Compound & System & Method & Remark & Reaction energy of the ligand's uptake [eV] \\
\hline
fivefold-coordinated site on the α-AlF3 (01-12) surface & reaction Al(Me2amd)2* + F* + H(Me2amd)(g) → Al(Me2amd)3* + HF(g) (Me2amd = N,N'-dimethylacetamidinate) at a top Al atom (originally bonded to 5 F), surface unit cell of 1.92 nm² & ωB97M-V//r²SCAN+rVV10 & not checked against measurements; a state may be metastable & 0.77 \\
β-phase ZrF4(100) & reaction Zr* + F* + SiH4(g) → ZrH* + SiH3F(g) at a top Zr atom (originally bonded to 6 F), surface unit cell of 1.54 nm² & ωB97M-V//r²SCAN+rVV10 & not checked against measurements & 1.20 \\
amorphous Al2O3 with 7.2 F/nm² & reaction Al* + F* + H(Me2amd)(g) → Al(Me2amd)* + HF(g) (Me2amd = N,N'-dimethylacetamidinate) at a top Al atom (originally bonded to 2 O and 2 F), surface unit cell of 1.11 nm² & RPBE//r²SCAN+rVV10 & not checked against measurements; one patch of a glass that a learned potential made; the surface is metastable, as it has a lower form & 0.46 \\
clean (010)-oriented β-Ga2O3 slab & reaction Ga(CH3COO)2* + CH3COOH(g) → Ga(CH3COO)3* + H* (on O) at a top Ga atom (originally bonded to 3 O), surface unit cell of 1.37 nm² & ωB97M-V//r²SCAN+rVV10 & not checked against measurements; a state may be metastable; the surface is metastable, as it has a lower form & -1.94 \\
chlorinated m-HfO2(-111) with 9.2 Cl/nm² & reaction Hf(CH3CN)* + CH3CN(g) → Hf(CH3CN)2* at a top Hf atom (originally bonded to 4 O and 3 Cl), surface unit cell of 1.31 nm² & r²SCAN+rVV10 & not checked against measurements; a state may be metastable; includes the strain of a crowded layer; may include a rearrangement of the surface & -0.51 \\
β-phase ZrF4(100) & reaction ZrBr3* + F* + HBr(g) → ZrBr4* + HF(g) at a top Zr atom (originally bonded to 6 F), surface unit cell of 1.54 nm² & RPBE//r²SCAN+rVV10 & not checked against measurements; a state may be metastable & 1.20 \\
fluorinated m-ZrO2(-111), F areal density 18.0 × 10¹⁴ cm⁻² & reaction ZrH* + F* + SiH4(g) → ZrH2* + SiH3F(g) at a top Zr atom (originally bonded to already come out onto the surface, 6.4 Å from its site, and has 6 F), reconstructed surface, 1.33 nm² cell & HSE06-D3(BJ)//r²SCAN+rVV10 & not checked against measurements; includes a rearrangement of the surface; the surface has many rebuilt forms, and lower ones may exist; the surface is metastable, as it has a lower form & 0.60 \\
LaF3 (0001) & reaction La* + F* + SiH4(g) → LaH* + SiH3F(g) at a top La atom (originally bonded to 9 F), surface unit cell of 1.33 nm² & r²SCAN+rVV10 & not checked against measurements & 1.15 \\
fluorinated rutile SnO2(110) surface with F coverage of 9.3 nm⁻² & reaction Sn* + F* + Hhfac(g) → Sn(hfac)* + HF(g) at a top Sn atom (originally bonded to 5 O and 1 F), surface unit cell of 1.29 nm² & RPBE//r²SCAN+rVV10 & not checked against measurements; sensitive to the slab's thickness & 1.44 \\
crystalline SiO2 in the α-cristobalite form, (101) face, with 4.9 F atoms/nm² & reaction Si* + F* + Hdmae(g) → Si(dmae)* + HF(g) (dmae = 2-dimethylaminoethoxide) at a top Si atom (originally bonded to 3 O and 1 F), surface unit cell of 1.63 nm² & rev-vdW-DF2//r²SCAN+rVV10 & not checked against measurements & -0.03 \\
amorphous HfF4 & reaction HfBr2* + F* + HBr(g) → HfBr3* + HF(g) at a top Hf atom (originally bonded to 6 F), surface unit cell of 1.39 nm² & r²SCAN+rVV10 & not checked against measurements; a state may be metastable; one site of one small amorphous model & 0.46 \\
F-terminated bixbyite In2O3(111) (3.4 F nm⁻²) & reaction In(C2H5)* + F* + C2H6(g) → In(C2H5)2* + HF(g) at a top In atom (originally bonded to 3 O and 3 F), surface unit cell of 1.78 nm² & r²SCAN+rVV10 & not checked against measurements; a state may be metastable & 3.49 \\